Calculated properties

Formula & Symmetry & System & experiment & Method & Remark & Result \\
\hline
PdBe2 & I4/mmm & no spin & - & r2SCAN meta-GGA & - & volume per atom 10.3 A^3/atom \\
Li7MgMoO6F3 & #149 & - & - & r2SCAN meta-GGA & - & modulus of rigidity 64 GPa; Young's modulus E 157 GPa \\
K2RuNbO6 & P4/mmm & - & - & r2SCAN meta-GGA & - & calculated smallest direct band-gap energy Eg,dir 0.59 eV \\
SrRh4P3 & #123 & - & - & r2SCAN meta-GGA & - & incompressibility 123 GPa \\
Y3SbSe6 & C2/m & - & - & r²SCAN+rVV10 & - & volumetric mass density 4.94 g/cm^3; decomposition energy ΔEd (compound minus competing phases) 54 meV atom⁻¹; E_coh 4.87 eV atom⁻¹ \\
Ra2MnReO6 & #164 & - & - & r2SCAN meta-GGA & - & volumetric mass density 8.66 g/cm^3; decomposition energy ΔEd (compound minus competing phases) 68 meV atom⁻¹; E_coh 5.44 eV atom⁻¹ \\
Ni3SnP6 & #15 & - & - & r2SCAN meta-GGA & - & heat of formation -0.32 eV atom⁻¹ \\
LaPO4 & #63 & - & - & r2SCAN meta-GGA & - & net magnetization 0.00 μB per atom \\
NaLiCoN & #47 & - & - & r2SCAN meta-GGA & - & calculated energy gap 0.58 eV \\
AgCu5I6 & #156 & - & - & HSE06 hybrid DFT & - & calculated energy gap 2.59 eV \\
NaCaSbO4 & P2/m & compare: mixture & - & RPBE against the same mixture & - & RPBE energy relative to the mixture of competing phases -1 meV atom⁻¹ \\
CsBO2 & Fd-3m & - & - & HSE06 hybrid DFT & - & calculated energy gap 7.86 eV \\
KFeS2 & #14 & - & KFeS2 (C2/c): band gap = 0.35 eV & r2SCAN meta-GGA & - & calculated energy gap 1.25 eV \\
Fe7O10 & #2 & - & - & r²SCAN+U & the magnetic order is undecided & net magnetization 0.35 μB per atom \\
RhPtBi3Sb & #12 & - & - & r2SCAN meta-GGA & - & volume per atom 25.3 A^3/atom \\
ordered W0.5Mo0.5S2 & #6 & - & - & r²SCAN+rVV10 & - & net magnetization 0.00 μB per atom \\
FeV2Se4 & #109 & - & - & r²SCAN+rVV10 & - & net magnetization 0.00 μB per atom \\
LiDyS2 & #166 & - & - & vdW-DF3-opt2 & - & volume per atom 20.0 A^3/atom \\
LiCd2 & #63 & - & - & r2SCAN meta-GGA & - & net magnetization 0.00 μB per atom \\
KHSO4 & #1 & - & KHSO4 (Pbca): formation enthalpy = -1160.6 kJ/mol (298.15 K) & r2SCAN meta-GGA & - & heat of formation -1.65 eV atom⁻¹ \\
Na2Se & #64 & - & - & r²SCAN+rVV10 & - & calculated smallest direct band-gap energy Eg,dir 2.32 eV \\
Tc3Rh & Pmm2 & - & - & r2SCAN meta-GGA & - & volume per atom 14.0 A^3/atom \\
Th2N2Po & #139 & - & - & HSE06 hybrid DFT & - & calculated smallest direct band-gap energy Eg,dir 2.05 eV \\
Zn2P2Se6 & #148 & - & - & HSEsol & - & volume per atom 23.1 A^3/atom \\
Ba5HTe2F7 & #1 & - & - & r²SCAN+rVV10 & - & heat of formation -3.28 eV atom⁻¹ \\
AgI & #225 & - & AgI (cubic): density = 5.683 g/cm³ (303 K); AgI (phase not stated): cohesive energy = 453.23 kJ/mol (enthalpy of atomisation at 298 K) & r²SCAN+rVV10 & - & volumetric mass density 6.97 g/cm^3; decomposition energy ΔEd (compound minus competing phases) 13 meV atom⁻¹; E_coh 2.57 eV atom⁻¹ \\
Cu5O2(PO4)2 & P-1 & - & - & r2SCAN meta-GGA & - & net magnetization 0.00 μB per atom \\
ThNi8BeSi4 & #9 & - & - & r2SCAN meta-GGA & - & volume per atom 12.1 A^3/atom \\
Be2CrN3 & #194 & - & - & r2SCAN meta-GGA & the magnetic order is undecided & net magnetization 0.15 μB per atom \\
Co4Cr16O39 & #25 & - & - & r²SCAN+U & - & heat of formation -1.84 eV atom⁻¹ \\
Hf2Fe3Sb2 & #160 & - & - & DFT (PBE) & - & heat of formation -0.33 eV atom⁻¹ \\
Ra2Mn2O5 & #139 & - & - & r2SCAN meta-GGA & - & volumetric mass density 8.09 g/cm^3; E_coh 5.00 eV atom⁻¹ \\